Calculated properties

compound & space group & case & method & remark & result & experiment \\
\hline
AgIn & No. 164 & +3% (0001) biaxial strain & GGA-PBE & doubtful: the k-mesh, or the interpolation on it, may be too coarse & DOS near EF (about ±0.2 eV) 0.379 states/eV per atom; mean Fermi speed 9.126 10⁵ m/s & - \\
BN & - & freestanding sheet, in-plane strain: +2.4%, biaxial & GGA-PBEsol & - & electron affinity (EA) 1.52 eV & - \\
GaAl2Sb3 & No. 119 & under uniaxial strain of +1% in the [001] direction & GGA-PBEsol & - & volume per atom 29.2 Å^3/atom & - \\
alpha-Ti & No. 194 & - & r²SCAN & without LO-TO splitting & ω_max(Γ) 171 cm⁻¹ & - \\
BaTiO3 & No. 38 & -2.4% (001) biaxial strain, out-of-plane dimension fixed & GW (G0W0@PBE) & - & computed Eg^dir 3.720 eV & unstrained BaTiO3 (P4mm): smallest direct gap = 3.05 eV (298 K, optical absorption) \\
NbZrO4 & No. 115 & - & GGA-PBE & - & volume per atom 11.1 Å^3/atom & - \\
AuInSSe & I212121 & - & MACE-MPA-0 (machine-learned potential) & - & ΔEf -0.31 eV per atom & - \\
PbHgSeTe & P3m1 & - & MACE-MPA-0 (machine-learned potential) & - & C11 34.16 GPa; C12 16.87 GPa; C13 22.19 GPa; C33 43.41 GPa; C44 -0.12 GPa & - \\